Q: What does HSE06 on r²SCAN geometries give for an O atom (bonded to 2 In and 1 Ga; 3.99 Å from the defect) at an O vacancy with one H 2.2 Å away (charge -1; as H on metal; the missing O was bonded to 2 In and 1 Zn; the metals nearest to the vacant site are Zn at 1.7 Å, In at 2.0 Å, In at 2.4 Å, Zn at 2.9 Å and Ga at 3.5 Å) in amorphous phase of In-Ga-Zn-O with 2:1:2 cation stoichiometry (remark: such values missed their lab check; a learned potential made the glass; metals trap two of the electrons, and in HSE06 such forms are almost never as stable as charge +1)?
A: The NQCC C_Q for ¹⁷O is 4.88 MHz.

Q: What does HSE06 on r²SCAN geometries give for an O atom (bonded to 2 In, 1 Ga and 1 Zn at 1.89 to 2.27 Å) in amorphous phase of In-Ga-Zn-O with 1:2:1 cation stoichiometry (sample 6, generated by quenching, no defect introduced) (remark: such values missed their lab check; a learned potential made the glass)?
A: The NQCC C_Q for ¹⁷O is 1.62 MHz.

Task: estimate the LAK on r²SCAN geometries result for an O atom (bonded to 2 In and 1 Zn; 3.18 Å from the defect) at interstitial H (charge +1; as a hydroxyl; nearest metals Ga at 2.5 Å, In at 2.6 Å, In at 2.6 Å, In at 2.8 Å and Zn at 3.2 Å) in amorphous In-Ga-Zn oxide (In:Ga:Zn = 2:3:1) (remark: such values missed their lab check; a learned potential made the glass; includes a lasting rearrangement of the glass).
Answer: NQCC C_Q for ¹⁷O 5.82 MHz

Task: estimate the LAK on r²SCAN geometries result for an O atom (bonded to 4 In; 3.91 Å from the defect) at interstitial H (charge +1; as a hydroxyl; nearest metals In at 2.5 Å, In at 2.6 Å, In at 2.7 Å, In at 2.8 Å and In at 2.9 Å) in amorphous In2O3 (remark: such values missed their lab check; a learned potential made the glass; the sign means little, as η is near 1).
Answer: NQCC C_Q for ¹⁷O -1.53 MHz

Task: estimate the LAK on r²SCAN geometries result for an O atom (bonded to 4 Zn; 2.60 Å from the defect) at an O vacancy holding one H (charge -1; as H on metal; the missing O was bonded to 1 Ga and 3 Zn; nearest metals Zn at 1.5 Å, Ga at 1.7 Å, Zn at 2.0 Å, Zn at 2.3 Å and Ga at 3.5 Å) in amorphous phase of In-Ga-Zn-O with 1:3:6 cation stoichiometry (remark: such values missed their lab check; a learned potential made the glass; metals trap two of the electrons, and in HSE06 such forms are almost never as stable as charge +1).
Answer: NQCC C_Q for ¹⁷O -2.23 MHz

Task: estimate the HSE06 on r²SCAN geometries result for an O atom (bonded to 3 In and 1 Zn; 3.85 Å from the defect) at interstitial H (charge +1; as a hydroxyl; nearest metals In at 2.7 Å, In at 2.8 Å, Zn at 2.8 Å, In at 2.9 Å and In at 3.1 Å) in indium zinc oxide (amorphous, 2 In per 1 Zn) (remark: such values missed their lab check; a learned potential made the glass).
Answer: NQCC C_Q for ¹⁷O -1.32 MHz

Task: estimate the LAK on r²SCAN geometries result for an O atom (bonded to 4 Zn; 2.93 Å from the defect) at an O vacancy holding two H (charge 0; as two H on metals; the missing O was bonded to 2 In and 2 Zn; nearest metals Zn at 1.9 Å, In at 2.2 Å, In at 2.5 Å, Zn at 2.7 Å and Zn at 3.6 Å) in indium zinc oxide (amorphous, 1 In per 5 Zn) (remark: such values missed their lab check; a learned potential made the glass).
Answer: NQCC C_Q for ¹⁷O -1.64 MHz

Task: estimate the LAK on r²SCAN geometries result for an O atom (bonded to 1 In, 1 Ga and 2 Zn; 2.68 Å from the defect) at an O vacancy holding one H (charge -1; as H on metal; the missing O was bonded to 2 In and 2 Zn; nearest metals Zn at 1.8 Å, In at 1.9 Å, In at 1.9 Å, Zn at 2.5 Å and Zn at 3.1 Å) in amorphous phase of In-Ga-Zn-O with 5:1:6 cation stoichiometry (remark: such values missed their lab check; a learned potential made the glass; the structure isn't a minimum in HSE06; metals trap two of the electrons, and in HSE06 such forms are almost never as stable as charge +1).
Answer: NQCC C_Q for ¹⁷O 2.11 MHz

Q: What does LAK on r²SCAN geometries give for an O atom (bonded to 1 In, 2 Ga and 1 Zn; 2.65 Å from the defect) at interstitial H (charge -1; as a hydroxyl; nearest metals Ga at 2.5 Å, In at 2.7 Å, In at 2.8 Å, In at 3.2 Å and Ga at 3.2 Å) in amorphous phase of In-Ga-Zn-O with 1:4:1 cation stoichiometry (remark: such values missed their lab check; a learned potential made the glass; metals trap two of the electrons, and in HSE06 such forms are almost never as stable as charge +1)?
A: The NQCC C_Q for ¹⁷O is -3.11 MHz.

Task: estimate the HSE06 on r²SCAN geometries result for an O atom (bonded to 3 Ga at 1.88 to 2.01 Å) in gallium zinc oxide (amorphous, 5 Ga per 1 Zn) (sample 4, generated by quenching, no defect introduced) (remark: such values missed their lab check; a learned potential made the glass).
Answer: NQCC C_Q for ¹⁷O 6.08 MHz

Q: What does HSE06 on r²SCAN geometries give for an O atom (bonded to 3 In and 1 Ga; 3.54 Å from the defect) at interstitial H (charge -1; as a hydroxyl; nearest metals In at 2.5 Å, In at 2.5 Å, In at 2.8 Å, In at 3.0 Å and In at 3.3 Å) in indium gallium oxide (amorphous, 3 In per 1 Ga) (remark: such values missed their lab check; a learned potential made the glass; it may ionize in a larger cell; metals trap two of the electrons, and in HSE06 such forms are almost never as stable as charge +1; includes a lasting rearrangement of the glass)?
A: The NQCC C_Q for ¹⁷O is 2.28 MHz.

Task: estimate the HSE06 on r²SCAN geometries result for an O atom (bonded to 1 In and 3 Zn; 2.81 Å from the defect) at an O vacancy with one H 3.0 Å away (charge -1; as H on metal; the missing O was bonded to 1 In and 3 Zn; the metals nearest to the vacant site are Zn at 1.4 Å, Zn at 1.5 Å, In at 2.1 Å, Zn at 2.5 Å and Zn at 3.2 Å) in amorphous In-Zn oxide (In:Zn = 1:3) (remark: such values missed their lab check; a learned potential made the glass; it may ionize in a larger cell; metals trap two of the electrons, and in HSE06 such forms are almost never as stable as charge +1).
Answer: NQCC C_Q for ¹⁷O -3.71 MHz